At the r2SCAN meta-GGA level, SnCu2La2 in No. 65 shows a magnetic moment per atom of 0.0 μ_B/atom.
According to HSE06 hybrid DFT, lanthanum niobate (LaNbO4) in No. 14 has a magnetic moment per atom of 0.0 μ_B/atom.
According to r2SCAN meta-GGA, Ru4ZnO10 in No. 136 has a magnetic moment per atom of 0.0 μ_B/atom.
At the r2SCAN meta-GGA level, Al2FeVHf2 in No. 38 shows a magnetic moment per atom of 0.3 μ_B/atom.
At the r2SCAN+rVV10 level, Cr2SiO8 in P-3 shows a magnetic moment per atom of 0.0 μ_B/atom.
According to r2SCAN meta-GGA, Zr5Hg4 in P63/mcm has a magnetic moment per atom of 0.0 μ_B/atom.
According to DFT (PBEsol), Y3C2 in No. 70 has a magnetic moment per atom of 0.2 μ_B/atom.
At the r2SCAN meta-GGA level, Cd11ReAs24 in No. 21 shows a magnetic moment per atom of 0.0 μ_B/atom.
According to HSE06 hybrid DFT, KAgSrNb6Cl18 in R3 has a magnetic moment per atom of 0.0 μ_B/atom.
At the r2SCAN+rVV10 level, EuO in Fm-3m shows a magnetic moment per atom of 3.5 μ_B/atom. Experiment gives EuO (Fm-3m) a saturation moment per atom of 3.4 μB (rock-salt).
According to r2SCAN meta-GGA, Nb4SiC2 in No. 63 has a magnetic moment per atom of 0.0 μ_B/atom.
At the r2SCAN meta-GGA level, PrOS in No. 64 (remark: 4f moments left out) shows a magnetic moment per atom of 0.0 μ_B/atom.
At the r2SCAN meta-GGA level, europium orthosilicate (Eu2SiO4) in No. 62 shows a magnetic moment per atom of 2.0 μ_B/atom. When it is measured, the saturation moment per atom is 1.71 μB (orthorhombic, powder, 0 K).
At the r2SCAN+rVV10 level, ZrGe16Si15S48 in No. 1 shows a magnetic moment per atom of 0.0 μ_B/atom.
According to r2SCAN meta-GGA, InPtLa in No. 189 has a magnetic moment per atom of 0.0 μ_B/atom.
According to DFT (PBEsol), GaZr2Sb3 in No. 115 has a magnetic moment per atom of 0.0 μ_B/atom.
According to r2SCAN+rVV10, PdP4F12 in No. 217 has a magnetic moment per atom of 0.0 μ_B/atom.
According to r2SCAN meta-GGA, ErTl3Se3 in No. 11 (remark: 4f moments left out) has a magnetic moment per atom of 0.0 μ_B/atom.
At the r2SCAN meta-GGA level, AcNaS2 in No. 166 shows a magnetic moment per atom of 0.0 μ_B/atom.
According to HSE06 hybrid DFT, aluminum arsenite (AlAsO3) in No. 62 has a magnetic moment per atom of 0.0 μ_B/atom.
According to HSE06 hybrid DFT, La2ReO5 in I4/m has a magnetic moment per atom of 0.0 μ_B/atom.
According to r2SCAN+rVV10, AlInCu2SeS3 in No. 1 has a magnetic moment per atom of 0.0 μ_B/atom.
According to r2SCAN+U, Sr4Ca3Co4SnP8O32 in No. 1 has a magnetic moment per atom of 0.0 μ_B/atom.
According to r2SCAN+U, Ni3MgY8F32 in No. 12 (remark: the magnetic order is undecided) has a magnetic moment per atom of 0.0 μ_B/atom.